Simulation summary

Task: estimate the r2SCAN meta-GGA result for Ga2CS [I-42d] (-3.6% biaxial strain in the (100) plane, other dimensions held).
Answer: static dielectric constant 11.3

Task: estimate the MACE-MPA-0 (machine-learned potential) result for Ba2Sr2InGa3Al4 [I4mm, tetragonal].
Answer: volume 28.1 Å³ per atom

Task: estimate the r²SCAN+D3(BJ) result for BS [Fmm2, orthorhombic].
Answer: volume 13.7 Å³ per atom

Q: What does MACE-MPA-0 (machine-learned potential) give for Au2Ni3Sn2 [R-3m, rhombohedral]?
A: The shear modulus (Hill average) is 30.03 GPa, the Young's modulus (Hill average) is 83.45 GPa, the elastic constant C11 is 188.8 GPa, the elastic constant C12 is 129.1 GPa, the elastic constant C13 is 79.72 GPa and the elastic constant C33 is 186.0 GPa.

Task: estimate the WC result for BaNiF6 [R-3m, rhombohedral] (ε_[1-100] = -1%, uniaxial).
Answer: energy relative to the unstrained cell 0.434 meV/atom and uniaxial stress, positive in tension -0.712 GPa

Q: What does PBEsol+DMFT give for half-Heusler TiIrAs (-1% equibiaxial strain in (001))?
A: The computed band gap is 0.82 eV.

Q: What does HSE06 hybrid DFT give for Sc3ZrCu2 [P4/mmm, tetragonal] (-1.2% equibiaxial strain in (001))?
A: The density of states within about 0.2 eV of the Fermi level is 0.752 states/eV per atom, the energy relative to the unstrained cell is 2.561 meV/atom and the mean in-plane stress, positive in tension is -1.806 GPa.

Task: estimate the MACE-MPA-0 (machine-learned potential) result for CdHg2ZnTe4 [Pmm2, orthorhombic].
Answer: lowest optical phonon at the zone centre (negative if imaginary) 27.47 cm⁻¹